- InF3(01-12) slab, reaction InI2* + F* + HI(g) → InI3* + HF(g) at a top In atom (originally bonded to 6 F), 1.17 nm² cell: RPBE//r2SCAN+rVV10 (remark: not checked against measurements; a state may be metastable) ligand uptake energy (negative = exothermic) 0.54 eV
- HfF4(100) slab, reaction Hf* + THF(g) → Hf(THF)* at a top Hf atom (originally bonded to 6 F), 1.52 nm² cell: ωB97M-V//r2SCAN+rVV10 (remark: not checked against measurements) ligand uptake energy (negative = exothermic) -1.80 eV